hafnium zirconate (Pc), N–La defect pair (N$_{O}$–La$_{Zr}$), polar orthorhombic phase, Hf and Zr in alternate (001) planes, charge +1, spin 1/2, on the O site with 2 Hf and 2 Zr at a mean 2.19 Å, about C1 symmetry, nucleus: N with 1 O at 1.35 Å, 1 Hf at 2.14 Å, 1 Zr at 2.17 Å and 1 La at 2.67 Å, part of the defect and with the most spin; HSE06; isotropic ¹⁴N hyperfine coupling a: 24.9 MHz; axial ¹⁴N hyperfine coupling b (A∥ = a + 2b): 35.6 MHz; quadrupole coupling eQVzz/h of ¹⁴N: -6.10 MHz; field-gradient asymmetry η: 0.72; net spin on the atom (in its Voronoi cell): 0.667 electrons; net s spin on the atom (in its PAW sphere): 0.017 electrons
bare a-Al$_2$O$_3$ surface, one impact of a neutral 25 eV Ar atom, perpendicular incidence, impact site 0.1 Å from the centre of the largest hollow among the top atoms, path missing O (1.6 Å below the top) by 0.60 Å and Al (1.7 Å below the top) by 1.78 Å, slab temperature 0 K, depth origin at the host's highest atom, increasing downward; r²SCAN molecular dynamics (remark: the total energy wasn't well conserved; one trajectory, not a mean; a learned potential made the glass); gain in potential energy (at 264 fs): 7.40 eV
monoclinic (P21/c) HfO2 with La on 6.25% of the cation sites and compensating vacancies on 1.56% of the O sites, clamped to the polar phase's (111) plane at +3% biaxial strain, in its own lowest orientation, one quasi-random Hf30La2O63 cell; r²SCAN (remark: not checked against measurements); mean static permittivity (at fixed strain): 19.9; static permittivity normal to the film (at fixed strain, with its long axis at about 55° to the film's normal, its twofold axis at about 55° to the film's normal and the normal within its obtuse angle): 19.7; mean optical permittivity: 4.63; lowest principal static permittivity (at fixed strain): 16.5; middle principal static permittivity (at fixed strain): 20.2; highest principal static permittivity (at fixed strain): 23.0
cadmium(II) telluride (F$\bar{4}$3m), fully relaxed (001)[110] shear deformation; r²SCAN; strain energy (at 36.8% shear strain): 245.6 meV/atom; strain energy (at 38.5% shear strain): 256.4 meV/atom